{"compound": "decomposition of surface-bound CH3CH2C to surface-bound CH3CHC and hydrogen adatom on Ru(10-15)", "method": "r²SCAN+rVV10//rev-vdW-DF2", "remark": "the same calculation in rev-vdW-DF2 missed its lab check", "activation barrier from the adsorbed reactant [eV]": 0.40}
{"compound": "InGaZnO4", "space_group": "P2/m", "system": "interstitial O, Ga and Zn ordered in rows, charge +1, spin 1/2, about Cs symmetry, nucleus: In with 6 O at 2.14 to 2.26 Å, 5.71 Å from the atom with the most spin, mean of 2 alike", "method": "PBEsol on HSE06 geometries", "remark": "the state is in doubt; the isotropic part lacks core polarization", "isotropic ¹¹⁵In hyperfine coupling a [MHz]": -15.3, "axial ¹¹⁵In hyperfine coupling b (A∥ = a + 2b) [MHz]": 0.99}
{"compound": "ClF3(ads) on bare monoclinic-phase HfO2(-111)", "system": "coverage 0.76 per nm², reacted: split into FCl (on O) and 2 × F (on Hf), 2 Cl-F bonds opened", "method": "rev-vdW-DF2//r²SCAN+rVV10", "remark": "not checked against measurements; other products may be lower", "reactive adsorption energy from the gas (negative if exothermic) [eV]": -3.38}
{"compound": "(101) surface of α-cristobalite SiO2 bearing 2.4 trimethylsiloxy and 2.4 OH groups per square nanometer", "system": "C atom (in C6H10; bonded to 2 C, and to C of the surface) of reacted 3-hexyne (turned into C7H13 (with CH3 from the slab, on Si)), surface coverage 0.61 nm⁻²", "method": "r²SCAN ΔSCF on r²SCAN+rVV10 geometries", "remark": "not checked against measurements; one of several forms of this termination; other products may be lower", "core-level C 1s binding-energy shift (relative to C bonded to 2 C in gaseous hexyne) [eV]": -0.73, "initial-state part of the C 1s shift (relative to C bonded to 2 C in gaseous hexyne) [eV]": 0.55, "final-state (screening) part of the C 1s shift (relative to C bonded to 2 C in gaseous hexyne) [eV]": -1.28}
{"compound": "diamond cubic Si", "space_group": "Fd-3m", "system": "interstitial Y, net spin 0 μB at charge +3 and 1 μB at charge +2", "method": "HISS", "remark": "such values missed their lab check", "relaxation energy (charge +3, from the geometry of charge +2) [eV]": 0.08, "Huang Rhys factor (charge +3, from the geometry of charge +2)": 2.4, "effective phonon energy (charge +3, along the +3/+2 configuration coordinate) [meV]": 31, "relaxation energy (charge +2, from the geometry of charge +3) [eV]": 0.07, "Huang Rhys factor (charge +2, from the geometry of charge +3)": 2.3, "effective phonon energy (charge +2, along the +3/+2 configuration coordinate) [meV]": 31}
{"compound": "Ag_6 cluster on the clean α-Al2O3(0001) surface", "system": "lowest-energy isomer identified, without surface reaction", "method": "r²SCAN+rVV10", "remark": "this method missed its lab check; the flat form isn't level", "binding energy per atom against isolated adatoms (positive if bound) [eV]": 1.33, "energy to detach one atom as an isolated adatom [eV]": 2.07, "energy per atom relative to the bulk metal [eV]": 0.95, "binding energy per atom against free atoms (positive if bound) [eV]": 2.22, "energy to split into adsorbed clusters of 4 and 2 atoms [eV]": 1.47, "energy to split into adsorbed clusters of 3 and 3 atoms [eV]": 2.53}